Task: estimate the HSE06 on r2SCAN geometries result for a Ga atom (bonded to 4 O; 2.74 Å from the defect) at interstitial H (charge +1; as a hydroxyl; nearest metals Zn at 2.3 Å, Zn at 2.4 Å, In at 2.5 Å, Ga at 2.7 Å and Ga at 3.4 Å) in low-density amorphous InGaZnO4 (5.53 g/cm³) (remark: such values missed their lab check; a learned potential made the glass; the sign means little, as η is near 1).
Answer: ⁷¹Ga NMR quadrupolar coupling parameter C_Q -15.6 MHz